Simulation summary

compound  symmetry  theory  result
orthorhombic CoTaV  Cmcm  DFT (r2SCAN)  calculated band gap 0.00 eV
Cs4IBr3  Pm-3m  DFT (PBE)  energy of formation -1.74 eV per atom
rhombohedral Ba2BiO6Pa  R-3  hybrid DFT (HSE06)  calculated band gap 4.05 eV
chalcopyrite AlAs2In  -  DFT (r2SCAN)  net moment 0.00 μB per atom